First-principles data

PBE0-D3(BJ)//ωB97X-D3(BJ) predicts that gaseous Pt(allyl)2 (name: bis(allyl)platinum) (remark: not checked against measurements; the ion is at best metastable) has an adiabatic electron affinity (the anion is rearranged) of -0.13 eV and an anion vertical detachment energy (the anion is rearranged) of 0.31 eV.
ωB97M-V//ωB97X-D3(BJ) predicts that gaseous BCl3(NMe3) (name: trichloro(trimethylamine)boron) (remark: not checked against measurements; the ion is at best metastable; a dipole-bound anion wouldn't show in this basis) has an adiabatic electron affinity (the anion is in loosely held pieces) of -0.71 eV.